Simulation summary

- AlMnAgBaS4 in I-4, elements: metals: HSE06 energy of the cheapest swap of two unlike atoms 0.33 eV
- Al5Ag3S9 in P21: r²SCAN electronic permittivity by r2SCAN 5.19
- BiPbAgRb2Te4 in P3m1, neutral Ag vacancy defect: r2SCAN+rVV10 change of the net moment by a vacancy 0.00 μB
- Ir4Ga3Al in Im-3m: r²SCAN density 15.19 g/cm³, energy above competing phases 18 meV/atom, cohesive energy 5.65 eV/atom, states at Fermi level 0.27 per eV per atom
- TiAlLaSrO6 in P4mm: HSE06 calculated least direct gap 3.56 eV, calculated band gap with spin-orbit coupling 3.24 eV
- magnesium tetraboride in Pnma: r2SCAN+rVV10 elongation of the equilibrium shape 1, flatness of the equilibrium shape 1.24, share of the equilibrium shape on its main form of face 31 %, mean surface energy of the equilibrium shape 2.31 J/m², formation energy of a 5 nm particle -0.018 eV per atom, sphericity of the equilibrium shape 0.95
- Pd16B3(310) in C2/c: r²SCAN surface energy 1.6 J/m2
- Pb2Te3(11-3) in C2/c: r2SCAN+rVV10 surface energy 0.4 J/m2